First-principles data

Calculations on a (100)-oriented surface of ordered In0.4Al0.6P (C2) (t_film = 13.3 Å) with PBEsol yield a computed band gap of 1.14 eV.

With r2SCAN, we obtain for a (10-10)-oriented surface of LaNiIn (P-62m) (t_film = 12.8 Å) a computed band gap of 0.00 eV.

With HSEsol, we obtain for InBiO2 (R-3m) a computed band gap of 0.00 eV.

With r2SCAN0, we obtain for tetragonal strontium zirconate a computed band gap of 6.34 eV.

With HSE06, we obtain for a (010)-oriented surface of Pt5In (Cmmm) (t_film = 6.0 Å) a computed band gap of 0.00 eV.

With HSE06, we obtain for a (100)-oriented surface of Sr2Ti2Bi2OF2 (I4/mmm) (t_film = 8.1 Å) a computed band gap of 0.00 eV.

Calculations on ordered SnS0.5Se0.5 (Pmc2_1) with rev-vdW-DF2 yield a computed band gap of 0.60 eV.

With r2SCAN, we obtain for Sr4CdInSi2 (Pmm2) a computed band gap of 0.00 eV.

Calculations on a (10-10)-oriented surface of La3FeGa3Ge2 (P-62m) (t_film = 18.5 Å) with HSE06 yield a computed band gap of 0.00 eV.

Calculations on a (100)-oriented surface of LaPdAuGe2 (P4/nmm) (t_film = 6.6 Å) with HSE06 yield a computed band gap of 0.00 eV.

With HSE06, we obtain for a (10-11)-oriented surface of LaV6Sn6 (P6/mmm) (t_film = 8.4 Å) a computed band gap of 0.00 eV.

With HSE06, we obtain for a (100)-oriented film of Mo2CoB2 (~11 Å thick, outermost Co replaced by Ni) a computed band gap of 0.00 eV.